{"compound": "niobium trialuminide", "space_group": "I4/mmm", "system": "lanthanum diffusion by exchange with a vacancy, on Al's site, paired with a vacancy of Al", "method": "PBEsol on r2SCAN geometries", "remark": "not checked against measurements", "impurity–vacancy binding energy (positive if attractive) [eV]": 1.21}
{"compound": "the reaction Al(CH3)2* + Ti(CH3)Cl3* → Al(CH3)2Cl* + Ti(CH3)Cl2* on Al-terminated Al3Ti(110)", "method": "optB88-vdW//rev-vdW-DF2", "remark": "this method puts whole depositions too far uphill; an adsorbate has partly split", "reaction energy E_rxn, non-interacting separate adsorbates [eV]": 0.45}